- InGaZnO4 (P2/m), Zn_Ga–Zn_Ga complex, cation-ordered cell, minimum-energy defect configuration for every charge state: DFT-HSE06 (remark: the supercell may bias an open shell's anisotropy; not checked against measurements) lowest principal value of the force dipole tensor at defect charge q = 0 (positive when it dilates the crystal) 7.4 eV, intermediate eigenvalue of the elastic dipole tensor in charge state 0 (positive for lattice expansion) 8.0 eV, largest principal value of the elastic dipole tensor in charge state 0 (positive for lattice expansion) 9.3 eV
- methylated amorphous SiO2 (a model of SiOCH), with 2.8 Si-CH3 and 1.4 OH per nm², dicarbonyl(cyclopentadienyl)(ethyl)ruthenium adsorbed on a full inhibitor layer of acetic acid (bound by AcOH + OH* → C2H3O2* + H2O; 0.7 per nm²), 1.45 nm² cell, gas at 10 Pa: transition-state theory on r2SCAN+rVV10 (remark: not checked against measurements; one patch of a glass that a learned potential made; the slab may have a lower form; with estimated vibrations) log10 θ_mol,eq (fractional, non-reactive) at 250 °C -9.1
- Ru(0001) (clean surface), ordered monolayer of the alkyne C8H6 (R-C≡CH → RCC* + ½ H2, R = phenyl), 2-molecule cell, 3.97 molecules/nm²: optB88-vdW on rev-vdW-DF2 geometries (remark: this kind of calculation missed its lab check; such changes were mostly too negative; noisy by about 0.05 eV) coating-induced work function change -1.19 eV